Computed values

## Pt3AuInBi2Te [P3m1]
r2SCAN results
modulus of elasticity in shear: 24 GPa
elastic modulus (E): 68 GPa

## InGaS2 (101) surface [Pnma, No. 62]
r²SCAN+rVV10 results
ionization potential (IP): 5.85 eV

## Hg5Se4S [R3m, No. 160]
r²SCAN+rVV10 results
net magnetic moment μ: 0.00 μB/atom

## V2WO6 [P42/mnm, No. 136], element: V
PBEsol+U+V (U and V by linear response) results
maximum local magnetic moment (PBEsol+U+V): 1.55 Bohr magnetons

## CaTi2NbIn2 [P4/mmm], (001) surface
r2SCAN results
surface energy per unit area: 1.01 J/m2

## ScZrVB6 [P-6m2]
r2SCAN results
net magnetic moment μ: 0.00 μB/atom

## Er2Hg3Ga [P3m1, No. 156]
r2SCAN results
modulus of elasticity in shear: 32 GPa
elastic modulus (E): 84 GPa

## Ru4Te7Se [R3, No. 146]
HSE06 results
calculated energy gap: 0.86 eV

## LiAg2SbSeS3 [P1]
DD-r²SCANH with spin-orbit coupling results
energy by which the lowest direct gap exceeds the band gap with the DD-r2SCANH functional: 0.00 eV

## orthorhombic antimony trisulfide
perturbation theory (r²SCAN) results
ε∞ used in AMSET: 11.2

## Ag4Zn [I4/m, No. 87]
r²SCAN, Reuss's bound at 300 K results
r2SCAN-calculated K_Reuss at 300 K: 93.9 GPa

## Co6C9Te8 [P-3m1, No. 164]
r2SCAN results
mass density: 6.31 g/cm3
energy above the convex hull of competing phases: 80 meV/atom
atomization energy per atom: 5.01 eV atom⁻¹
Fermi-level density of states: 0.28 per eV per atom

## Mg2GeS3 [P-3m1, No. 164]
HSE06+D3 results
volume: 17.7 Å³/atom

## KLaIn4I8 [I-4, No. 82]
r²SCAN+rVV10 results
mass density: 5.08 g/cm3
energy above the convex hull of competing phases: 40 meV/atom
atomization energy per atom: 2.97 eV atom⁻¹

## NaLiBeF4 [I-4, No. 82]
r2SCAN results
net magnetic moment μ: 0.00 μB/atom

## ZnGa2SnN4 (100) surface [I-4, No. 82]
r2SCAN results
ionization potential (IP): 4.87 eV